Computed values

PET-MAD-S 1.6 (machine-learned potential) run on wurtzite mercury sulfide, uniaxial strain ∥ [11-20]: -3.6%, transverse dimensions constant finished: softest optical mode frequency at q = 0 (negative if unstable) = 19.96 cm^-1
PET-OMat-S (machine-learned potential) run on ScMoMnCo (P4mm) finished: softest optical mode frequency at q = 0 (negative if unstable) = 103.0 cm^-1
LDA run on gallium-I, uniaxial strain ∥ [010]: +2%, transverse dimensions constant finished: softest optical mode frequency at q = 0 (negative if unstable) = 59.25 cm^-1
MACE-MPA-0 (machine-learned potential) run on WGeSi (C2/m) finished: softest optical mode frequency at q = 0 (negative if unstable) = 120.9 cm^-1
PBEsol run on GeSi₂ (No. 44), +1.6% equibiaxial strain in (001), other strain components zero finished: softest optical mode frequency at q = 0 (negative if unstable) = 100.8 cm^-1
PET-MAD-S 1.6+D3(BJ) (machine-learned potential) run on AgNO₂ (silver nitrite) (No. 44), uniaxial [100] strain of +1.2% finished: softest optical mode frequency at q = 0 (negative if unstable) = 56.91 cm^-1
PBEsol run on Li₈SnO₆ (octalithium stannate) (No. 148) finished: softest optical mode frequency at q = 0 (negative if unstable) = 194.1 cm^-1, average ε∞ = 3.305, zero-frequency electronic refractive index (directional average) = 1.818, extraordinary minus ordinary refractive index = 0.024
r2SCAN+D3(BJ)-ATM run on wurtzite zinc sulfide (No. 186) finished: softest optical mode frequency at q = 0 (negative if unstable) = 71.04 cm^-1, average ε∞ = 5.384, zero-frequency electronic refractive index (directional average) = 2.320, extraordinary minus ordinary refractive index = 0.024 [experimental value: ZnS (phase not stated): electronic permittivity 5.13 (square of refractive index), refractive index 2.356 (Ag-activated); ZnS (wurtzite, P63mc): size of the birefringence 0.004 (single crystal, at 1400 nm)]